Computed values

α-quartz SiO<sub>2</sub>, As replacing Si complexed with a F interstitial defect, defect charge -1, electron spin 1/2, point symmetry ~C1 by DD-PBE0 on HSE06 geometries (remark: this charge is never the stable one) => total net spin on arsenic atoms 0.44 electrons, total net spin on fluorine atoms 0.08 electrons, total net spin on oxygen atoms 0.46 electrons, total net spin on silicon atoms 0.01 electrons